Computed values

- SrPtAl4 (space group Cmcm, orthorhombic): DFT-r2SCAN reflectance (λ = 450 nm) 58 %, reflectance (λ = 550 nm) 58 %, reflectance (λ = 633 nm) 63 %, reflectance (λ = 650 nm) 63 %
- NaPtCd2 (space group Fm-3m, cubic): DFT-r2SCAN reflectance (λ = 450 nm) 48 %, reflectance (λ = 550 nm) 64 %, reflectance (λ = 633 nm) 78 %, reflectance (λ = 650 nm) 80 %
- Hf4CuGa3 (space group Pmm2): DFT-r2SCAN reflectance (λ = 450 nm) 34 %, reflectance (λ = 550 nm) 43 %, reflectance (λ = 633 nm) 52 %, reflectance (λ = 650 nm) 54 %
- AuGaTe4 (space group C2/m): r²SCAN+rVV10 reflectance (λ = 450 nm) 65 %, reflectance (λ = 550 nm) 68 %, reflectance (λ = 633 nm) 67 %, reflectance (λ = 650 nm) 67 %
- Pd3Ge (space group Pnma, orthorhombic): DFT-r2SCAN reflectance (λ = 450 nm) 52 %, reflectance (λ = 550 nm) 58 %, reflectance (λ = 633 nm) 59 %, reflectance (λ = 650 nm) 59 %
- Sr3ZnRhO6 (space group R-3c): DFT-r2SCAN reflectance (λ = 450 nm) 13 %, reflectance (λ = 550 nm) 12 %, reflectance (λ = 633 nm) 11 %, reflectance (λ = 650 nm) 11 %
- Mn3Rh4Sn (space group I4/mmm, tetragonal): DFT-r2SCAN reflectance (λ = 450 nm) 43 %, reflectance (λ = 550 nm) 52 %, reflectance (λ = 633 nm) 53 %, reflectance (λ = 650 nm) 53 %
- NbGa2 (space group Pnma, orthorhombic): DFT-r2SCAN reflectance (λ = 450 nm) 49 %, reflectance (λ = 550 nm) 52 %, reflectance (λ = 633 nm) 50 %, reflectance (λ = 650 nm) 50 %
- La3TiAs5 (space group P63/mcm): DFT-r2SCAN reflectance (λ = 450 nm) 43 %, reflectance (λ = 550 nm) 44 %, reflectance (λ = 633 nm) 49 %, reflectance (λ = 650 nm) 49 %
- SrRuIrB2 (space group I-4m2, tetragonal): DFT-r2SCAN reflectance (λ = 450 nm) 30 %, reflectance (λ = 550 nm) 35 %, reflectance (λ = 633 nm) 33 %, reflectance (λ = 650 nm) 33 %
- ScHfIr6 (space group P4/mmm, tetragonal): DFT-r2SCAN reflectance (λ = 450 nm) 40 %, reflectance (λ = 550 nm) 58 %, reflectance (λ = 633 nm) 60 %, reflectance (λ = 650 nm) 59 %
- ScPt2In (space group Cmcm, orthorhombic): DFT-r2SCAN reflectance (λ = 450 nm) 43 %, reflectance (λ = 550 nm) 48 %, reflectance (λ = 633 nm) 55 %, reflectance (λ = 650 nm) 57 %